DFT results

Crystal  Symmetry  System  Theory  Result
B3N2P  Fmm2  at 2 gigapascals  r2SCAN+D3(BJ)  a 2.697 Å; cell length b 6.738 Å; cell length c 14.36 Å; density 2.326 g cm⁻³; average nearest-neighbor distance ⟨dNN⟩ 1.505 Å; shortest P–neighbor distance in the first coordination shell 1.743 Å
Mo2Ni2W  I4mm  uniaxial [001] strain of -1.6%  TASK  near-Fermi-level density of states (DOS, window half-width ≈ 0.2 eV) 0.297 states/eV per atom
CrIr6V  P4/mmm  -  OFR2  volume per atom 13.7 Å^3/atom
BiCu2LaS4  P2/m  -  vdW-DF-cx  theoretical energy band gap 0.23 eV
FeSbTa  P6_3mc  lattice parameters set to ZrFeSb values  DFT-PBEsol  theoretical smallest valence-to-conduction band gap at the same k-point 0.147 eV
C28H26N4S4  P-1  -  ωB97X  theoretical smallest valence-to-conduction band gap at the same k-point 4.644 eV
BeHgMgSe3  Cm  -  MACE-MPA-0 (machine-learned potential)  Hill shear modulus 22.62 GPa; aggregate Young's modulus Y (VRH) 59.46 GPa; Poisson's ratio from the Hill-averaged bulk and shear moduli 0.315; longitudinal sound speed in the polycrystalline material 3.965 km/s; vt (polycrystal) 2.062 km/s; ΘD (elastic) 236.6 K
SrZrTeO6  P312  at 6 GPa  DFT-r2SCAN  onset of the high-absorption region (α ≥ 10/μm) 4.785 eV; reflectivity R(λ = 589 nm) 10.19 %; refractive index at a wavelength of 589 nm 1.938; k at 589 nm 0.000; refractive index at a wavelength of 193 nm 2.150; k at 193 nm 0.490